PBEsol run on PtZrGe (F-43m) finished: ΔE_f = -1.03 eV atom⁻¹
PBE run on Mg3InC (Pm-3m) finished: ΔE_f = 0.29 eV atom⁻¹
PBEsol run on GaInAg2Te4 (I-4) finished: ΔE_f = -0.22 eV atom⁻¹
PET-OMAD-S (machine-learned potential) run on L12 Sn3La (Pm-3m) finished: ΔE_f = -0.58 eV atom⁻¹ [measured: formation enthalpy = -60.6 kcal/mol (AuCu3 type)]
r²SCAN run on PbS (P42/mmc) finished: ΔE_f = -0.23 eV atom⁻¹ [measured: PbS (Fm-3m): formation enthalpy = -0.518 eV/atom (298 K)]
r2SCAN+SOC run on VMoC2 (R3m) finished: ΔE_f = 0.16 eV atom⁻¹
AM05 run on Ni2YP2 (I4/mmm) finished: ΔE_f = -1.13 eV atom⁻¹
PBE+D3 run on CdBa3O4 (Pm-3m) finished: ΔE_f = -2.08 eV atom⁻¹
PBEsol run on Ba4S3O (Pm-3m) finished: ΔE_f = -2.13 eV atom⁻¹
PBE run on ordered Mg0.25Zn0.75O (P-43m) finished: ΔE_f = -1.74 eV atom⁻¹
MACE-MPA-0 (machine-learned potential) run on TaSiC2 (P-4m2) finished: ΔE_f = 0.10 eV atom⁻¹
PBEsol run on Al2MoZr3N2 (P3m1) finished: ΔE_f = -0.97 eV atom⁻¹
PBEsol run on ordered Na0.25Li0.75Br (Pm-3m) finished: ΔE_f = -1.65 eV atom⁻¹
PET-OMAD-S (machine-learned potential) run on ZnTe (P63/mmc) finished: ΔE_f = -0.14 eV atom⁻¹ [measured: ZnTe (zincblende, F-43m): formation enthalpy = -119.2 kJ/mol (298 K)]
LDA run on GaAg2Sc (Fm-3m) finished: ΔE_f = -0.37 eV atom⁻¹
vdW-DF2 run on CuNb (P63/mmc) finished: ΔE_f = 0.57 eV atom⁻¹
LDA run on YTiGe (P4/nmm) finished: ΔE_f = -0.77 eV atom⁻¹
PET-OMat-S (machine-learned potential) run on TaP (P-6m2) finished: ΔE_f = -0.92 eV atom⁻¹
PBEsol run on LiI (P63mc) finished: ΔE_f = -1.38 eV atom⁻¹ [measured: LiI (NaCl type, Fm-3m): formation enthalpy = -64.6 kcal/mol (298 K)]
PBEsol run on MoTaCAs (P3m1) finished: ΔE_f = -0.22 eV atom⁻¹
PBEsol run on YScInN3 (I4mm) finished: ΔE_f = -1.23 eV atom⁻¹
r²SCAN run on HfTiN2 (P-6m2) finished: ΔE_f = -1.80 eV atom⁻¹
rSCAN run on TiWMoNi (F-43m) finished: ΔE_f = -0.03 eV atom⁻¹
r²SCAN run on TaNbW2 (P4/mmm) finished: ΔE_f = -0.06 eV atom⁻¹